Computed values

With B3LYP-D4/C-PCM with no outer waters, we obtain for [Ge(C2H4NO2)(OH)5]²⁻(aq) (octahedral, singlet, ligand bound by 1 amine N; ligand, in any protonation state: glycinate) a d(Ge–N_amine) of 2.196 Å, a length of the shortest Ge–OH bond of 1.886 Å and a length of the longest germanium–hydroxide bond of 1.905 Å.

With r²SCAN+rVV10, we obtain for MoCl5 adsorbed on a full inhibitor layer of acetylacetone (enol) (bound by Hacac + OH* → C5H7O2* + H2O; 3.6 per nm²) on a-Al2O3 with an OH site density of 7.2 sites/nm² (supercell area of 1.11 nm²) (remark: not checked against measurements; one patch of a glass that a learned potential made; the adsorbed precursor is ionized, so this holds only at about one per cell; the slab has a lower form) a molecular ΔE_ads (negative for binding) of -0.91 eV.